{"compound": "HgInGa4Te8", "space_group": "P-42m", "method": "DFT (PBEsol)", "formation enthalpy [eV per atom]": -0.23}